First-principles data

Q: What does vdW-DF-cx give for Mg2AgO6I in R3 (R3 order with 25% unlike pairs) (remark: doubtful: it includes the strain energy of another functional's geometry)?
A: The ΔE relative to the R3 ordered structure (100% unlike pairs) is 44.93 meV/atom.

Q: What does WC give for Cl6In2KY in R3 (R3-type order, 70% pairs of dissimilar atoms) (remark: doubtful: it includes the strain energy of another functional's geometry)?
A: The ΔE relative to the R3 ordered structure (100% unlike pairs) is 1.282 meV/atom.

Task: estimate the r²SCAN+D3(BJ) result for NaLiTa2O6 in R3 (R3 order with 46% unlike pairs).
Answer: ΔE relative to the R3 ordered structure (100% unlike pairs) 34.40 meV/atom

Task: estimate the TM result for AlCr2O6Y in R3 (R3-type order, 50% pairs of dissimilar atoms) (remark: not the ground state; doubtful: it includes the strain energy of another functional's geometry).
Answer: ΔE relative to the R3 ordered structure (100% unlike pairs) -10.33 meV/atom

Q: What does WC give for ZnAl2SnO6 in R3 (R3 order with 77% unlike pairs) (remark: doubtful: it includes the strain energy of another functional's geometry)?
A: The ΔE relative to the R3 ordered structure (100% unlike pairs) is 13.30 meV/atom.

Q: What does GGA-PBEsol give for LiNaPb2Cl6 in R3 (R3 order with 12% unlike pairs)?
A: The ΔE relative to the R3 ordered structure (100% unlike pairs) is 28.40 meV/atom.

Q: What does GGA-PBEsol give for Bi2FeO6Pb in R3 (R3-type order, 29% pairs of dissimilar atoms) (remark: doubtful: the cells may be in different spin or electronic states, so their differences needn't come from the stated change)?
A: The ΔE relative to the R3 ordered structure (100% unlike pairs) is -18.28 meV/atom.

Q: What does r²SCAN give for BiLiO6Sc2 in R3 (R3-type order, 75% pairs of dissimilar atoms)?
A: The ΔE relative to the R3 ordered structure (100% unlike pairs) is -18.25 meV/atom.

Q: What does SevenNet-l3i5 (machine-learned potential) give for Ge2O6SnZn in R3 (R3-type order, 42% pairs of dissimilar atoms)?
A: The ΔE relative to the R3 ordered structure (100% unlike pairs) is -198.6 meV/atom.

Task: estimate the RPA@r²SCAN result for BiLaMg2O6 in R3 (R3-type order, 25% pairs of dissimilar atoms).
Answer: ΔE relative to the R3 ordered structure (100% unlike pairs) 34.13 meV/atom

Task: estimate the r²SCAN result for F6HgMgNa2 in R3 (R3-type order, 50% pairs of dissimilar atoms).
Answer: ΔE relative to the R3 ordered structure (100% unlike pairs) -0.674 meV/atom